Computed values

compound, space group, method, remark, net magnetic moment μ [μ_B/atom]
Sr4CuO6, C2/c, DFT (r2SCAN), -, 0.00
Al₂SrC₂, Amm2, DFT (r2SCAN), -, 0.00
Cu16Zn8InSn7Te7Se24Cl, Cm, HSEsol, -, 0.00
TaAcO₄, Pnma, hybrid DFT (HSE06), -, 0.00
Pt₃Nb, I4/mmm, r2SCAN+rVV10, -, 0.00
TaTiTe₄, P2/m, r2SCAN+D4, -, 0.00
Rh₂Mg₃Sr, P6/mmm, DFT (r2SCAN), -, 0.00
Sr₅Tl₄O₇, P2₁/m, DFT (r2SCAN), -, 0.00
Ta3Ir4Al2Sb3, P4/mmm, r2SCAN+rVV10, -, 0.00
TaLi₇O₆, P1̄, r2SCAN+rVV10, -, 0.00
Ir₂Y₃Ge₆, Immm, DFT (r2SCAN), -, 0.00
InScS₂, C2/c, DFT (r2SCAN), -, 0.00
CdGaPS, R3m, r2SCAN+rVV10, -, 0.00
Zn₆Cd₅Hg₉Te₄S₁₆, P4̄, r2SCAN+rVV10, -, 0.00
V₃Pb₅O₁₃, P1̄, r2SCAN+U, -, 0.00
HfPt5Sn, P4/mmm, DFT (LDA), -, 0.00
TcTi₄ThLa₆Sb₆O₃₆, P321, DFT (r2SCAN), the magnetic order is undecided, 0.06
WTa₂C₃, P6̄m2, DFT (r2SCAN), -, 0.00
Li2Pd2Cu, I4/mmm, DFT (r2SCAN), -, 0.00
AgHf₃Te, Cmcm, r2SCAN+rVV10, -, 0.00
NaAs, P2₁/c, r2SCAN+rVV10, -, 0.00
Ca₃Sr₂Si₂N₆, C2/c, DFT (r2SCAN), -, 0.00
BeMn₁₅MgCa₇P₁₆, P1, DFT (r2SCAN), -, 0.12
RuLaSiH, P4/nmm, DFT (r2SCAN), -, 0.00